With HSE06 hybrid DFT, we obtain for a neutral O vacancy in TiNb(PO4)3 (R3c) a vacancy-induced change in total magnetic moment of 0.00 μB.

With r2SCAN+D4, we obtain for a neutral missing nitrogen atom (VN) in Li2TiN2 (P-3m1) a vacancy-induced change in total magnetic moment of 0.00 μB.

With r2SCAN meta-GGA, we obtain for a neutral missing manganese atom (VMn) in Th3MnSi5 (Fdd2) a vacancy-induced change in total magnetic moment of 2.93 μB.

Calculations on a neutral missing scandium atom (VSc) in Sc3CoSi2 (Pnma) with r2SCAN meta-GGA yield a vacancy-induced change in total magnetic moment of 6.07 μB.

With r2SCAN meta-GGA, we obtain for a neutral missing copper atom (VCu) in CuAlSn2P4 (I-4) a vacancy-induced change in total magnetic moment of 0.00 μB.

Calculations on a neutral missing oxygen atom (VO) in romarchite (SnO) with r2SCAN+rVV10 yield a vacancy-induced change in total magnetic moment of 0.00 μB.

With r2SCAN meta-GGA, we obtain for a neutral S vacancy in bismuthinite (Bi2S3) (Pnma) a vacancy-induced change in total magnetic moment of 0.00 μB.

Calculations on a neutral missing nitrogen atom (VN) in AlB12C6N10 (Amm2) with r2SCAN meta-GGA yield a vacancy-induced change in total magnetic moment of 0.79 μB.

Calculations on a neutral Ni vacancy in Ni5MnO6 (C2/m) with r2SCAN+U yield a vacancy-induced change in total magnetic moment of 0.00 μB.

Calculations on a neutral missing oxygen atom (VO) in kyanite-type Al2GeO5 with r2SCAN meta-GGA yield a vacancy-induced change in total magnetic moment of 0.00 μB.

Calculations on a neutral missing oxygen atom (VO) in KIrO4 (I41/a) with r2SCAN meta-GGA yield a vacancy-induced change in total magnetic moment of 0.00 μB.

Calculations on a neutral O vacancy in Cd2AlTaO6 (P21/c) with r2SCAN meta-GGA yield a vacancy-induced change in total magnetic moment of 0.00 μB.

Calculations on a neutral missing oxygen atom (VO) in Y3CuO6 (P-1) with r2SCAN meta-GGA yield a vacancy-induced change in total magnetic moment of 2 μB.

With r2SCAN+U, we obtain for a neutral missing oxygen atom (VO) in Li4ScCr3Si4O16 (P2) a vacancy-induced change in total magnetic moment of 0.00 μB.

Calculations on a neutral O vacancy in Bi3Pd3O11 (Pn-3) with r2SCAN meta-GGA yield a vacancy-induced change in total magnetic moment of -1.07 μB.

Calculations on a neutral missing nitrogen atom (VN) in Ca6GeAsN2 (P42/mnm) with r2SCAN meta-GGA yield a vacancy-induced change in total magnetic moment of 0.00 μB.